Computed values

Calculations on rock-salt ScO with r2SCAN+rVV10 yield a calculated E_gap of 0.0 eV.

With the study of a defect (r2SCAN, against HSE06's band edges), we obtain for interstitial Zn in orthorhombic Sc2Mo3O12 a defect formation energy for a midgap Fermi level, minimized over the allowed atomic chemical potentials of -0.41 eV and an interstitial E_f at EF = Eg/2 (elemental chemical potential) of -1.46 eV.

Calculations on Y2NbCo2 (Immm) with DFT (r2SCAN) yield a calculated density of 6.63 g/cm^3, an energy relative to competing phases of 64 meV/atom, a cohesive energy per atom of 4.86 eV/atom and a density of states at the Fermi energy of 0.75 per eV per atom.

With DFT (r2SCAN), we obtain for YAg3Te3 (R-3) a calculated density of 6.78 g/cm^3, an energy relative to competing phases of 9 meV/atom and a cohesive energy per atom of 3.45 eV/atom.

With hybrid DFT (HSE06), we obtain for BiSc3S6 (Pnma) a calculated minimum direct band gap of 2.29 eV.

Calculations on AuGa3(NO2)4(NO3)16 (C2) with hybrid DFT (HSE06) yield a calculated E_gap of 3.6 eV.

Calculations on K8Pb3HgCl16 (C2/m) with r2SCAN+rVV10 yield an atomic volume of 30 A^3/atom.

With r2SCAN+rVV10, we obtain for the (1 0 -1) surface plane of Au2Ga2Te3Se (C2) a surface formation energy of 0.3 J/m².